Simulation summary

compound & symmetry & system & functional & remark & result \\
\hline
Y2Ni3MnGe4 & P-4m2 & -2.4% biaxial strain in the (001) plane, other dimensions held & PBEsol & doubtful & spin polarization near the Fermi level 4.64 %; E(ε) − E(0) 16.54 meV atom⁻¹ \\
cubic Sr$_3$SnS & #221 & - & r2SCAN & - & volume per atom 36 Å³/atom \\
PdNi2In & P4/mmm & -1% biaxial strain in the (001) plane & PBEsol & - & mean density of states in a window of roughly ±0.2 eV centred on E$_F$ 1.002 states/eV per atom; average Fermi velocity 2.499 10⁵ m/s; spin polarization near the Fermi level -46.05 %; maximum site-projected spin moment 0.295 Bohr magnetons; E(ε) − E(0) 1.496 meV atom⁻¹; mean in-plane stress (negative in compression) -1.791 GPa \\
NbCu6Al5 & Cmmm & - & HSE06 & - & ΔH$_f$ -0.1 eV atom⁻¹ \\
hexagonal LuIrAl & #189 & -3.6% biaxial strain in the (0001) plane & HSE12s+SOC & - & calculated electronic band gap 0.0 eV \\
Ba2IrCuIn4 & Amm2 & - & r2SCAN & - & volume per atom 27 Å³/atom \\
rhombohedral ZnSc$_2$O & #166 & - & LDA & - & volume per atom 14 Å³/atom \\
rhombohedral In$_4$Si$_3$GeO$_{14}$ & #166 & - & HSE06 & - & ΔH$_f$ -2.1 eV atom⁻¹ \\
cubic DyAuPd$_4$ & #216 & - & r2SCAN & - & volume per atom 17 Å³/atom \\
Li2PbF6 & P321 & - & PET-MAD-S 1.6 (machine-learned potential) & - & ΔH$_f$ -2.6 eV atom⁻¹ \\
rhombohedral Al$_7$P$_2$AsSb$_4$ & #160 & - & HSE12s & - & calculated direct band gap 1.000 eV \\
monoclinic Cu$_3$AgGa$_2$Al$_2$Te$_8$ & #5 & +0.8% biaxial strain in the (001) plane & HSE06 & - & longest Te–X distance (X = first-shell neighbor) 2.754 angstrom; strain component in the direction normal to (001) -0.760 % \\
triclinic C$_{10}$H$_{10}$FeN$_4$O$_{10}$ & #2 & at 1.5 GPa & r2SCAN & - & effective mass of electrons 3.31 m0 \\
MoNi2Cu & I4/mmm & - & PBEsol & - & mean density of states in a window of roughly ±0.2 eV centred on E$_F$ 1.125 states/eV per atom; average Fermi velocity 1.954 10⁵ m/s \\
monoclinic Sc$_3$Te$_4$ & #12 & - & SCAN & doubtful: it includes the strain energy of another functional's geometry & ΔH$_f$ -1.4 eV atom⁻¹ \\
orthorhombic CdCu$_2$ZnO$_4$ & #47 & - & rev-vdW-DF2 & - & density 6.269 g/cm³; mean nearest-neighbor separation 2.018 angstrom; lattice parameter a 3.202 angstrom; b 5.520 angstrom; c 5.529 angstrom; ⟨d$_{NN}$⟩ (Cd site, 8-fold coordination) 2.520 angstrom \\
urea (CH4N2O) & P-421m & at 2 GPa & HSE06+D3 & - & volumetric strain -8.348 % \\
orthorhombic ZrCoSi & #62 & +3% biaxial strain in the (100) plane, other dimensions held & HSE06 & - & mean density of states in a window of roughly ±0.4 eV centred on E$_F$ 0.481 states/eV per atom; E(ε) − E(0) 33.55 meV atom⁻¹; mean in-plane stress (negative in compression) 11.51 GPa \\
trigonal NbCo$_2$NiSi$_5$ & #156 & +1.5% uniaxial strain along [1-100] & PBEsol & - & calculated electronic band gap 0.0 eV \\
NbMo3 & P21/m & - & PBEsol & - & mean density of states in a window of roughly ±0.2 eV centred on E$_F$ 0.753 states/eV per atom \\
orthorhombic C$_2$H$_4$S$_2$ & #33 & +1.5% shear strain between [010] and [100] & r2SCAN+D4 & doubtful: the cell may not be fully relaxed & E(ε) − E(0) 0.015 meV atom⁻¹ \\
monoclinic C$_{14}$H$_8$Se$_2$ & #14 & at 3 GPa & LDA & - & calculated electronic band gap 2.1 eV \\
Cd2SeS & Pmc21 & - & HLE17 & - & calculated electronic band gap 1.8 eV \\
Nb4CrMoB4 & P4/m & on the lattice of Nb4CrCuB4 & r2SCAN & - & mean nearest-neighbor separation 2.164 angstrom; ⟨d$_{NN}$⟩ (Mo site, 12-fold coordination) 2.629 angstrom \\